| crystal | system | method | mean bond length from Ni to Cl [Å] | mean bond length from Ni to hydroxide [Å] | mean bond length from Ni to water [Å] | number of hydrogen bonds donated to the outer waters | number of hydrogen bonds accepted from the outer waters |
|---|---|---|---|---|---|---|---|
| [NiCl2(OH)(H2O)3]⁻ in aqueous solution | octahedral, triplet | B3LYP-D4/C-PCM with 12 explicit outer waters | 2.506 | 2.012 | 2.135 | 6 | 7 |